Calculated properties

HfAgZn2 (No. 225)
functional: r2SCAN
crystal density: 10.61 g cm⁻³
mean nearest-neighbour distance: 2.768 Å
lattice parameter a: 6.392 Å
Hf-site bond length averaged over the 8 nearest neighbours: 2.768 Å

YNi3 (R-3m)
functional: r2SCAN
crystal density: 7.788 g cm⁻³
mean nearest-neighbour distance: 2.530 Å
lattice parameter a: 4.931 Å
unit cell dimension c: 24.15 Å
mean first-shell distance at the Ni site: 2.457 Å
lab value: a = 4.977, c = 24.44 Å (hexagonal)

NiTi2Te4 (No. 12)
functional: r2SCAN
crystal density: 6.857 g cm⁻³
mean nearest-neighbour distance: 2.688 Å
lattice parameter a: 14.14 Å
cell length b: 3.858 Å
unit cell dimension c: 6.662 Å
lattice angle β of the conventional cell: 117.7 degrees

KCdPS4 (No. 82)
functional: HSE06
crystal density: 2.432 g cm⁻³
mean nearest-neighbour distance: 2.262 Å
lattice parameter a: 6.838 Å
unit cell dimension c: 9.074 Å
K-site bond length averaged over the 4 nearest neighbours: 3.056 Å

Co3RuNi4 (No. 123)
functional: r2SCAN
crystal density: 9.578 g cm⁻³
mean nearest-neighbour distance: 2.474 Å
lattice parameter a: 2.474 Å
unit cell dimension c: 14.52 Å
Ru-site bond length averaged over the 12 nearest neighbours: 2.560 Å

NbCrB2 (Amm2)
functional: r2SCAN
crystal density: 6.994 g cm⁻³
mean nearest-neighbour distance: 2.040 Å
lattice parameter a: 3.032 Å
cell length b: 3.128 Å
unit cell dimension c: 8.338 Å
Cr-site bond length averaged over the 7 nearest neighbours: 2.304 Å

CoPtPdNi (No. 10)
functional: r2SCAN
crystal density: 13.10 g cm⁻³
mean nearest-neighbour distance: 2.601 Å
lattice parameter a: 4.532 Å
cell length b: 2.685 Å
unit cell dimension c: 4.689 Å
lattice angle β of the conventional cell: 111.3 degrees

ZrAl2 (I41/amd)
functional: r2SCAN
crystal density: 4.487 g cm⁻³
mean nearest-neighbour distance: 2.842 Å
lattice parameter a: 4.107 Å
unit cell dimension c: 25.48 Å
Al-site bond length averaged over the 12 nearest neighbours: 2.933 Å
lab value: ZrAl2 (P63/mmc): density = 4.561 g/cm³ (X-ray density)

copper(I) selenide (No. 63)
functional: PBEsol
crystal density: 6.704 g cm⁻³
mean nearest-neighbour distance: 2.322 Å
lattice parameter a: 3.998 Å
cell length b: 7.432 Å
unit cell dimension c: 6.872 Å
mean first-shell distance at the Cu site: 2.482 Å
lab value: Cu2Se (phase not stated): density = 6.75 g/cm³ (303 K)

Pd2Cu3In3 (No. 189)
functional: r2SCAN
crystal density: 9.304 g cm⁻³
mean nearest-neighbour distance: 2.650 Å
lattice parameter a: 6.831 Å
unit cell dimension c: 3.303 Å
Cu-site bond length averaged over the 12 nearest neighbours: 2.900 Å

RbCo2Se2 (No. 139)
functional: PBEsol
crystal density: 6.048 g cm⁻³
mean nearest-neighbour distance: 2.534 Å
lattice parameter a: 3.820 Å
unit cell dimension c: 13.59 Å
Rb-site bond length averaged over the 20 nearest neighbours: 3.691 Å

Fe6PtPd (No. 12), chemically ordered, C2/m
functional: PBEsol
crystal density: 10.67 g cm⁻³
mean nearest-neighbour distance: 2.551 Å
lattice parameter a: 10.38 Å
cell length b: 7.371 Å
unit cell dimension c: 8.199 Å
lattice angle β of the conventional cell: 108.5 degrees

CsTlNaYCl6 (No. 216)
functional: r2SCAN
crystal density: 3.663 g cm⁻³
mean nearest-neighbour distance: 2.853 Å
lattice parameter a: 10.63 Å
Tl-site bond length averaged over the 12 nearest neighbours: 3.757 Å

antimony (No. 166)
functional: rev-vdW-DF2
crystal density: 6.199 g cm⁻³
mean nearest-neighbour distance: 2.928 Å
lattice parameter a: 4.239 Å
unit cell dimension c: 25.16 Å
Sb-site bond length averaged over the 3 nearest neighbours: 2.928 Å
lab value: Sb (grey, R-3m): density = 6.68 g/cm³ (293 K)

MoZr5N5 (C2/m)
functional: r2SCAN
crystal density: 7.343 g cm⁻³
mean nearest-neighbour distance: 2.222 Å
lattice parameter a: 10.08 Å
cell length b: 4.583 Å
unit cell dimension c: 6.435 Å
lattice angle β of the conventional cell: 108.9 degrees

LiYbGa (No. 187)
functional: r2SCAN
crystal density: 6.547 g cm⁻³
mean nearest-neighbour distance: 2.888 Å
lattice parameter a: 4.774 Å
unit cell dimension c: 9.628 Å
Ga-site bond length averaged over the 3 nearest neighbours: 2.762 Å

Ga5N3As2 (No. 5)
functional: r2SCAN
crystal density: 5.914 g cm⁻³
mean nearest-neighbour distance: 2.070 Å
lattice parameter a: 10.98 Å
cell length b: 4.963 Å
unit cell dimension c: 7.800 Å
lattice angle β of the conventional cell: 134.4 degrees

BaCa3Ni6Cu2 (No. 160)
functional: r2SCAN
crystal density: 6.330 g cm⁻³
mean nearest-neighbour distance: 2.680 Å
lattice parameter a: 5.172 Å
unit cell dimension c: 25.03 Å
Ni-site bond length averaged over the 12 nearest neighbours: 2.798 Å

Ta4Ga3Al (No. 25)
functional: r2SCAN
crystal density: 12.27 g cm⁻³
mean nearest-neighbour distance: 2.524 Å
lattice parameter a: 3.473 Å
cell length b: 3.763 Å
unit cell dimension c: 9.939 Å
Ta-site bond length averaged over the 7 nearest neighbours: 2.745 Å

terbium monotelluride (No. 225), ε_biax = +1% in the (110) plane
functional: PBEsol
crystal density: 8.114 g cm⁻³
mean nearest-neighbour distance: 3.073 Å
distance from tellurium to the closest atom in its first coordination shell: 3.073 Å
distance from tellurium to the furthest atom in its first coordination sphere: 3.105 Å

silica (No. 180)
functional: PBEsol
crystal density: 2.400 g cm⁻³
mean nearest-neighbour distance: 1.617 Å
lattice parameter a: 5.086 Å
unit cell dimension c: 5.567 Å
smallest separation between any silicon atom and another atom: 1.617 Å
lab value: density = 2.53 g/cm³ (β-quartz, high-temperature phase), a = 5, c = 5.5 Å (β-quartz)

LiCu2InTiSe4 (No. 111)
functional: HSE06
crystal density: 4.345 g cm⁻³
mean nearest-neighbour distance: 2.512 Å
lattice parameter a: 5.941 Å
unit cell dimension c: 6.633 Å
Li-site bond length averaged over the 4 nearest neighbours: 2.741 Å

MnPt4Li3 (No. 47)
functional: r2SCAN
crystal density: 12.86 g cm⁻³
mean nearest-neighbour distance: 2.636 Å
lattice parameter a: 3.655 Å
cell length b: 3.915 Å
unit cell dimension c: 7.727 Å
Li-site bond length averaged over the 12 nearest neighbours: 2.688 Å

TiSSe (No. 8)
functional: r2SCAN+D3(BJ)
crystal density: 4.255 g cm⁻³
mean nearest-neighbour distance: 2.466 Å
lattice parameter a: 12.47 Å
cell length b: 3.404 Å
unit cell dimension c: 5.887 Å
lattice angle β of the conventional cell: 97.23 degrees